dissociation of adsorbed Cu(CF3C(O)CC(CF3)O) into Cu* and CF3C(O)CC(CF3)O* on Cu(111); optB88-vdW//rev-vdW-DF2 (remark: the same calculation in rev-vdW-DF2 missed its lab check); activation barrier relative to the adsorbed reactant: 0.16 eV
fluorinated (-111) facet of m-HfO2 carrying 18.3 F per nm², one impact of a neutral 5 eV H atom, incident along the normal, aimed at a point 0.1 Å from the highest Hf atom, on a line that passes 0.54 Å from F 1.8 Å above the top and 0.10 Å from Hf at the top, slab at 0 K, at the moment of the greatest force on the projectile; DFT (r2SCAN) (remark: not checked against measurements; one trajectory, not a mean); E_pot − E_pot(slab at rest, projectile at ∞): 2.81 eV
amorphous Si3N4 surface with 4.3 NH2 and 4.3 NH groups per nm² after MoF6 reacts with N-H* to form N-MoF5* and release HF, reaction MoF5* + H2 → MoHF4* + HF, 10 Pa gas pressure, 1.16 nm² cell; transition-state theory on rev-vdW-DF2//r2SCAN+rVV10 (remark: not checked against measurements; its edge-sharing tetrahedra may be unusually reactive; one patch of a glass that a learned potential made; the precursor's own reaction is doubtful; the slab has a lower form); Arrhenius desorption energy E_des of the gaseous product, T = 250 °C: 0.57 eV; log10 k in s⁻¹ for the product desorption step at 250 °C: 10.2
4H-SiC in P6_3mc, N_C–O_C center, 4H polytype, charge 0, spin 1/2, on the hexagonal site of C and the quasi-cubic site of C, about Cs symmetry, nucleus: C with 4 Si at 1.89 to 1.91 Å, 3.4 Å from the atom with the most spin; r2SCAN on HSE06 geometries (remark: this charge is never the stable one; in a test radical the isotropic part was over 25% off the all-electron value); isotropic HFCC for ¹³C: 13.1 MHz; ¹³C anisotropic hyperfine parameter b (A∥ = a + 2b): 0.34 MHz
formation of 2 carbon adatoms from surface-bound C2 on the rhodium (111) face; RPBE//rev-vdW-DF2; activation barrier relative to the adsorbed reactant: 1.04 eV
second intermediate in the aqueous cleavage of the Si-Si bond of SiH2(OH)-SiF3 (a cluster model of silicon) by F⁻, 3 further explicit waters, etchant at 1 mol/L, associative path; at this point: with the bond broken and a new group on the center; ωB97M-V/SMD//B3LYP-D4; IAO partial charge of the central Si: 1.44 e; IAO-derived partial atomic charge on the Si being displaced: 0.96 e; Wiberg index of the Si–F bond just formed: 0.59
gas-phase ion-pair formation e⁻ + Zr(NEt2)2 → Zr(NEt2)⁻ + NEt2⁺ (rearranged) + e⁻; PBE0-D3(BJ)//ωB97X-D3(BJ) (remark: not checked against measurements; a ground state's spin is unsure); thermochemical threshold at 0 K: 8.49 eV
Al in place of Hf paired with a vacancy of O at the 180° domain wall on (010) in polar orthorhombic (Pca21) Hf0.5Zr0.5O2, with the tetragonal pattern reversed and the polar layers in register, which is locally Pbca, cations ordered in planes that alternate along c, charge +1, defect at (0, 0, 0) and (0.25, -0.25, 0.25) of the non-polar parent's cell, 3-fold O site, one defect per 53 Å² of wall, wall moving with oxygen crossing the cation plane; PBEsol on r2SCAN+rVV10 geometries (remark: not checked against measurements); clean-wall barrier for an equal wall area: 0.729 eV
gaseous GeMe3(OSiMe3), name: trimethyl(trimethylsiloxy)germane; binary-encounter-Bethe (BEB) theory on Hartree-Fock orbitals with an ωB97M-V threshold (remark: not checked against measurements); total electron-impact ionization cross section at 10 eV: 0.0653 Å²; total electron-impact ionization cross section at 12 eV: 0.553 Å²; total electron-impact ionization cross section at 15 eV: 2.22 Å²; total electron-impact ionization cross section at 20 eV: 8.03 Å²; total electron-impact ionization cross section at 30 eV: 16.4 Å²; total electron-impact ionization cross section at 50 eV: 23.3 Å²
SiCl3OH* → SiCl2OH* + Cl* on Ru/Si-terminated RuSi(110) with the CsCl structure; r2SCAN+rVV10//rev-vdW-DF2 (remark: not checked against measurements); reaction energy with each species adsorbed separately: -0.73 eV
reaction ScCp2Cl* + H* → ScCp2* + HCl* on Al/Sc-terminated Al3Sc(111); optB88-vdW//rev-vdW-DF2 (remark: the same calculation in rev-vdW-DF2 missed its lab check; probably too high; no saddle, and the path may rise further); barrier along the proposed path, relative to the separately adsorbed reactants: 2.14 eV
gas-phase reaction ZnClI → ZnCl + I; CCSD(T)//PBE0-D3(BJ); BDE_298: 321.6 kJ/mol
nitrogen incorporated in place of oxygen in a low-density amorphous InGaZnO4 network (mass density 4.75 g/cm³), at an O site with original bond lengths of 1.83 and 1.85 Å (Ga–O) and 1.90 Å (Zn–O), E_F at the CBM, relative to ½N2 and ½O2; DFT (r2SCAN) (remark: a learned potential made the glass; not checked against measurements, and a related check on crystals missed; one site in one model; in a larger cell the conduction band may take its electrons); E^f (q = -1): 4.55 eV
the gas-phase reaction WCl5(NH2) → WCl4(NH2) + Cl; PBE0-D3(BJ); BDE_298: 191.1 kJ/mol; entropy of reaction, ΔS_rxn (T = 298 K, P = 1 bar): 141 J/(mol K)
α-cristobalite SiO2 (101) with silanol number α_OH = 4.9 nm⁻² (single silanols), Hf atom (in C6H19BHfN3O2; bonded to 3 N and O, and to O of the surface) of the adsorbed product of the step B-O-H* + Hf(NMe2)4 → B-O-Hf(NMe2)3* + HNMe2 (earlier: BCl3 binds at O-H and loses Cl as HCl, then H2O replaces the grafted group's Cl with OH, releasing HCl (twice)), adsorbed at an areal density of 0.61/nm²; HSE06 ΔSCF on r2SCAN+rVV10 geometries (remark: its lab check passed, but had no case like this; its calibration, in a metal, may not carry over; the product may have lower forms; less sure for a transition metal in a compound); Hf 4f7/2 BE (vs. E_vac of the adsorbate-free surface, one-point calibration to experiment): 20.87 eV
hexagonal GaN, H_i–N_i center, charge +1, C1 symmetry, local vibrational mode: the 3rd highest of 7, mainly a stretch of N-N; DFT (r2SCAN); harmonic wavenumber shift Δν for ¹⁵N-for-¹⁴N substitution at the defect's nitrogen atom: -21.4 cm⁻¹; change in harmonic vibrational wavenumber when one ¹⁴N lying 1.34 Å from the defect's nitrogen is replaced by ¹⁵N: -20.5 cm⁻¹